crystal & case & method & remark & dissociation energy into 2 separate interstitial F atoms 5.1 Å into amorphous InGaZnO4 (positive if bound), Fermi level at the valence band maximum of amorphous InGaZnO4 [eV] & interstitial-F binding energy (positive if bound) relative to 2 separate F_i 5.1 Å into amorphous InGaZnO4, Fermi energy at the a-InGaZnO4 gap center [eV] \\
\hline
complex of one oxygen vacancy and 2 fluorine atoms near the a-SiO2/a-InGaZnO4 interface & 2.2 Å deep in a-InGaZnO4, measured from interface 1 & HSE06 & one site in one model; a lower structure may be missing; not checked against measurements & 2.72 & 2.72 \\